crystal	space group	case	functional	result
lithium manganese fluoride Li2Mn3F12	R-3	-	r2SCAN+U	density 3.69 g/cm³; energy above competing phases 24 meV/atom
Y3Cu2Ge2O4	I4/mmm	-	r2SCAN+rVV10	volume 15 Å³ per atom
LiIn	Fd-3m	compare: mixture	PBEsol against the same mixture	energy in PBEsol above the mixture of its competing phases 9 meV per atom
calcium cobalt boride CaCo2B2	I4/mmm	-	a learned potential, quasi-harmonic to first order, on a structure that the potential relaxed and DFT didn't	mean linear thermal expansion at 300 K by a learned potential 8.8 10⁻⁶/K; mean linear thermal expansion from 300 to 1000 K by a learned potential 10.0 10⁻⁶/K; mean Grüneisen parameter at 300 K by a learned potential 1.01; thermal pressure coefficient at 300 K by a learned potential 2.59 MPa/K; thermal expansion along a at 300 K by a learned potential 6.4 10⁻⁶/K; thermal expansion along b at 300 K by a learned potential 6.4 10⁻⁶/K
Be2SiO4	I-4	-	DFT (r2SCAN)	net moment 0.0 μB per atom
Cs2CdIBr3	P2_1/m	-	HSE06 with spin-orbit coupling	band gap with spin-orbit coupling in HSE06 4.16 eV; spin splitting at the valence edge in HSE06 0.000 meV; Rashba coefficient of the valence edge in HSE06 0.00 eV Å; spin splitting at the conduction edge in HSE06 0.000 meV; Rashba coefficient of the conduction edge in HSE06 0.00 eV Å; valley splitting of the valence edge in HSE06 0.000 meV
lithium zinc oxide Li2ZnO2	P-4m2	-	DFT (r2SCAN)	energy of formation -1.8 eV per atom
lutetium chromium oxide Lu7Cr5O18	P2_1/c	compare: mixture	RPBE	volume in RPBE 11.59 Å³ per atom; formation energy in RPBE -2.670 eV per atom; largest moment on an atom in RPBE 2.35 μB
Gd7Pt6Bi7	R3	-	DFT (r2SCAN)	net moment 0.3 μB per atom
lithium manganese iron oxide Li2MnFe2O5	P1	-	DFT (r2SCAN)	largest atomic moment 3.61 μB; magnetisation 0.00 T; lead of parallel spins over the best other order -394.9 meV per magnetic atom
iron cobalt silicide Fe3Co3Si2	P4_2/mcm	-	r2SCAN+rVV10	energy of formation -0.4 eV per atom
LiNbI2Br4	C2/m	-	HSEsol	volume 33 Å³ per atom
strontium niobium vanadium oxide Sr2NbVO6	I4/m	-	r2SCAN+U	density 5.54 g/cm³; energy above competing phases -67 meV/atom
intermetallic Ni3Cu	I4/mmm	-	DFT-PBE	net moment 0.4 μB per atom
zircon-type YbVO4	-	-	DFT (r2SCAN)	density 6.19 g/cm³; energy above competing phases -186 meV/atom; cohesive energy 6.08 eV/atom
iron aluminum germanide Fe3AlGe2	P6/mmm	-	DFT (r2SCAN)	density 6.41 g/cm³; energy above competing phases 51 meV/atom; cohesive energy 4.30 eV/atom; states at Fermi level 0.44 per eV per atom